r2SCAN gives tetragonal CoCrV2 in P4/mmm an atomic volume of 12.2 Å³ per atom.
r2SCAN+rVV10 gives monoclinic RuCdRbCl6 in C2 a 3p-projected electron count per Cl site in the occupied bands of 5.5 and a band center ε_3p − E_VBM of occupied Cl states of -3.23 eV.
r2SCAN+rVV10 gives C10H6Br2 in Pnma a theoretical band gap of 1.47 eV.
r2SCAN+rVV10 predicts that rhombohedral FrGeAt3 in R3m has a hole effective mass in the ab plane of 0.26 m_e and a m_h* along c of 0.099 m_e.
r2SCAN gives SrIrGaSn in R3m a nearest-neighbour bond length d(Ir–Ga) of 2.56 Å, a nearest-neighbour bond length d(Ir–Sn) of 2.75 Å and a nearest-neighbour bond length d(Sr–Ga) of 3.22 Å.
r2SCAN gives orthorhombic GaPt6Rh in Fmmm a formation energy per atom of -0.21 eV atom⁻¹.
r2SCAN predicts that orthorhombic Pt2BaGe in Pnma has a N_5d(E_F) of Ba in states/(eV·Ba atom) of 0.40, a N_5d(E_F) of Pt in states/(eV·Pt atom) of 0.23, a N_4s(E_F) of Ge in states/(eV·Ge atom) of 0.038 and a N_4p(E_F) of Ge in states/(eV·Ge atom) of 0.55.
r2SCAN + SOC gives Sc2Co3Al in P63/mmc a μ₀M_spin of 0.48 T.
r2SCAN predicts that Nb4SiC3 MAX phase has a ħω_p of 4.25 eV, a Fermi-surface rms average of v_F of 4.50 ×10⁵ m/s, a product of resistivity and mean free path of 13.0 ×10⁻¹⁶ Ω m², a minimum plasma frequency of 3.76 eV, an ω_p,max of 5.08 eV and a resistivity scaling figure of merit ρλ for the best axis of 9.93 ×10⁻¹⁶ Ω m².
r2SCAN gives ScMgRu in Cmcm an atomic volume of 17.6 Å³ per atom.
r2SCAN predicts that tetragonal AgNi4Mg5 in P4/mmm has a mean Mg Bader volume of 5.5 Å3, a mean Ni Bader volume of 22.9 Å3 and a mean Ag Bader volume of 26.7 Å3.
r2SCAN gives α-quartz-type GaAsO4 a bulk elastic modulus of 38 GPa.
r2SCAN gives Ca2Ni4SnAs3 in P-4m2 a bulk elastic modulus of 104 GPa.
r2SCAN gives triclinic Ag3P2O8 in P-1 a stiffness coefficient c24 of -5.7 GPa, a stiffness coefficient c25 of 7.2 GPa, a stiffness coefficient c26 of -11.7 GPa, a stiffness coefficient c34 of 17.7 GPa, a stiffness coefficient c35 of 21.1 GPa and a stiffness coefficient c36 of 2.5 GPa.
r2SCAN predicts that Ti3Mn in Immm has an interband ε_2 at 3 eV of 23 and an interband ε_2 at 5 eV of 8.4.
r2SCAN predicts that orthorhombic Al5Rh2La in Immm has a 3p-projected electron count per Al site in the occupied bands of 2.0 and a normalized first moment of the occupied Al 3p projected density of states about E_F of -3.31 eV.
r2SCAN+rVV10 predicts that tetragonal SnBaP in P4/nmm has a principal component of the electric field gradient at the phosphorus site of 6.40 ×10²¹ V/m² and an asymmetry parameter η of the P EFG tensor of 0.00.
r2SCAN gives Rh3IrPt4 in I4/mmm an interband ε_2 averaged over 800–2500 nm of 59.
r2SCAN gives VCrCo2 in P4/mmm a mean atoms-in-molecules (AIM) charge on V of 0.98 e, a mean atoms-in-molecules (AIM) charge on Cr of 0.57 e and a mean atoms-in-molecules (AIM) charge on Co of -0.78 e.
r2SCAN+rVV10 shifted to the HSE06 gap predicts that monoclinic Ho2NdLi3Te6 in C2/m has a RI (long-wavelength limit) of 2.78, an electronic part of the relative permittivity (ε_el) of 7.71, an index of refraction at 589 nm of 3.18, a double refraction at long wavelengths of 0.133, a birefringence at 589 nm of 0.262 and a direct-transition absorption onset at α = 1 × 10⁴ cm⁻¹ of 2.73 eV.
r2SCAN predicts that trigonal K3ScB2O6 in P-3m1 has a principal component of the electric field gradient at the scandium site of 0.86 ×10²¹ V/m², an asymmetry parameter η of the Sc EFG tensor of 0.00, an unsigned quadrupole coupling constant (QCC) of Sc of 4.58 MHz, a max. NQR freq. (Sc) of 0.981 MHz, a principal component of the electric field gradient at the boron site of 2.68 ×10²¹ V/m² and an asymmetry parameter η of the B EFG tensor of 0.00.
r2SCAN gives monoclinic La3CS2 in C2/c a theoretical band gap of 0.00 eV.
r2SCAN+rVV10 gives CsAgO in I4/mmm an electron DOS effective mass of 0.46 m_e, an effective density of states at the conduction band edge at 300 K of 7.8e+18 per cm³, an energy of the next conduction band above the lowest one of 0.13 eV, a valence-band hole effective mass of 2.8 m_e, a density of states effective mass of holes of 3.9 m_e and a valence band effective density of states N_v at 300 K of 1.9e+20 per cm³.
r2SCAN gives tetragonal Pt9RhNi2 in P4/mmm a Ni atomic magnetic moment μ(Ni) of 1.08 μB and a Rh atomic magnetic moment μ(Rh) of 0.96 μB.
r2SCAN gives orthorhombic Rh4Zr3Ge2Si2 in Immm an optical reflectivity R at 450 nm of 50 %, an optical reflectivity R at 550 nm of 53 %, an optical reflectivity R at 633 nm of 52 % and an optical reflectivity R at 650 nm of 52 %.
r2SCAN predicts that orthorhombic MoVP2 in Imm2 has an atomic volume of 13.8 Å³ per atom.
r2SCAN gives hexagonal Co2LaGe in P63/mmc a net magnetization of 0.43 T and a spin polarisation at the Fermi level of -53 %.
r2SCAN predicts that CsY(SeO3)2 in Pa-3 has an electron effective mass m* of 1.10 m_e.
r2SCAN+rVV10 predicts that monoclinic Th2Tl3NaSe6 in C2/m has a nearest-neighbour bond length d(Th–Se) of 2.75 Å, a nearest-neighbour bond length d(Na–Se) of 3.01 Å and a nearest-neighbour bond length d(Tl–Se) of 3.20 Å.
r2SCAN gives monoclinic Ga3Ag2Mg4 in C2/m a product of resistivity and electron mean free path along the least favourable axis of 15.1 ×10⁻¹⁶ Ω m².
r2SCAN gives Hf4In3 in P6/mmm a N_5d(E_F) of Hf in states/(eV·Hf atom) of 0.39, a N_5s(E_F) of In in states/(eV·In atom) of 0.008 and a N_5p(E_F) of In in states/(eV·In atom) of 0.072.
r2SCAN gives CsAl3P6O20 in Aea2 a mean Cs Bader volume of 37.5 Å3, a mean Al Bader volume of 3.3 Å3, a mean P Bader volume of 2.8 Å3 and a mean O Bader volume of 16.5 Å3.